r²SCAN+rVV10 gives TlBiHg2Te4 (space group P-3m1) a calculated band gap of 0.5 eV. r²SCAN+rVV10 predicts that trigonal PdPt2S6 (space group No. 156) has a calculated band gap of 0.6 eV. HSE predicts that tetragonal LaBiO2Te (space group No. 107) has a calculated band gap of 1.4 eV. HSE predicts that monoclinic lanthanum cobalt manganite (La2CoMnO6) (space group No. 12) has a calculated band gap of 2.2 eV. DD-r²SCANH with spin-orbit coupling predicts that double perovskite strontium gallium tantalate (space group No. 225) has a calculated band gap of 6.5 eV. r²SCAN+rVV10 predicts that tetragonal AgBSe2 (space group No. 122) has a calculated band gap of 2.1 eV. HSE predicts that tetragonal potassium azide has a calculated band gap of 5.5 eV. r²SCAN gives cubic AgSb2 (space group No. 205) a calculated band gap of 0.0 eV. GW (G₀W₀@r²SCAN) predicts that monoclinic SrMg2In2N4 (space group No. 8) (start: r²SCAN) has a calculated band gap of 1.8 eV. r²SCAN+rVV10 gives CaMgC (space group P4/nmm) a calculated band gap of 0.5 eV. r²SCAN gives orthorhombic Cr4ZnB4 (space group No. 71) a calculated band gap of 0.0 eV. HSE predicts that monoclinic Sr6PbSn2Se9 (space group No. 8) has a calculated band gap of 2.2 eV.